{"compound": "hexagonal W2N", "space_group": "P63/mmc", "method": "DFT-r2SCAN", "interband ε2 (0.5 eV)": 14, "interband ε2 (0.75 eV)": 13, "interband ε2 (1 eV)": 14, "interband ε2 (1.25 eV)": 15, "interband ε2 (1.5 eV)": 14, "interband ε2 (2 eV)": 18}
{"compound": "monoclinic C6H24I2N4O2", "space_group": "P21/c", "method": "r²SCAN+rVV10", "electron density of states mass [m_e]": 1.3, "effective density of conduction states at 300 K [per cm³]": 3.6e+19, "distance to the next conduction band [eV]": 0.04, "hole mass [m_e]": 2.1, "hole density of states mass [m_e]": 5.9, "effective density of valence states at 300 K [per cm³]": 3.6e+20}